First-principles data

[Ag(NH2OH)2(H2O)]⁺(aq), T-shaped, singlet, ligand bound by 2 amine N, protonated at O on N ×2; ligand, in any protonation state: hydroxylamine / ωB97M-V/SMD//B3LYP-D4 with no outer waters / Wiberg bond index (WBI) for Ag–N(amine) 0.27